Calculated properties

compound; symmetry; functional; result
hexagonal SrRh2; P63/mmc; DFT-r2SCAN; "nearest neighbours (Rh–Rh) 2.69 Å; nearest neighbours (Sr–Rh) 3.16 Å"
ScNi2Al4; Pnma; DFT-r2SCAN; "nearest neighbours (Ni–Al) 2.36 Å; nearest neighbours (Sc–Al) 2.84 Å"
double perovskite Cs2KInF6; -; DFT-r2SCAN; "nearest neighbours (In–F) 2.08 Å; nearest neighbours (K–F) 2.55 Å; nearest neighbours (Cs–F) 3.28 Å"
monoclinic C2H4LiO5P; P21/c; r²SCAN+rVV10; "nearest neighbours (H–O) 1.01 Å; nearest neighbours (H–C) 1.09 Å; nearest neighbours (C–O) 1.22 Å; nearest neighbours (P–O) 1.51 Å; nearest neighbours (Li–O) 1.90 Å"
ThPuBr5; P21/m; r²SCAN+rVV10; "nearest neighbours (Pu–Br) 2.97 Å; nearest neighbours (Th–Br) 2.99 Å"
hexagonal U3HfSb5; P63/mcm; r²SCAN+rVV10; "nearest neighbours (Hf–Sb) 2.93 Å; nearest neighbours (Sb–Sb) 3.10 Å; nearest neighbours (U–Sb) 3.20 Å"
triclinic RbGaAs2O7; P-1; DFT-r2SCAN; "nearest neighbours (As–O) 1.66 Å; nearest neighbours (Ga–O) 1.96 Å; nearest neighbours (Rb–O) 2.86 Å"
orthorhombic Hf2Ir5Sn; Pbam; DFT-r2SCAN; "nearest neighbours (Hf–Ir) 2.71 Å; nearest neighbours (Ir–Sn) 2.73 Å; nearest neighbours (Ir–Ir) 2.79 Å"
triclinic TlCu2SnCl8; P-1; r²SCAN+U+rVV10; "nearest neighbours (Cu–Cl) 2.22 Å; nearest neighbours (Sn–Cl) 2.39 Å; nearest neighbours (Tl–Cl) 3.16 Å"
trigonal BaGaSn; P3m1; DFT-r2SCAN; "nearest neighbours (Ga–Sn) 2.71 Å; nearest neighbours (Ba–Ga) 3.46 Å"
monoclinic MnSb2Se4; C2/m; r²SCAN+rVV10; "nearest neighbours (Mn–Se) 2.60 Å; nearest neighbours (Sb–Se) 2.62 Å"
monoclinic Tl2CoCl2F2; C2/m; r²SCAN+U+rVV10; "nearest neighbours (Co–F) 1.97 Å; nearest neighbours (Co–Cl) 2.50 Å; nearest neighbours (Tl–F) 2.58 Å"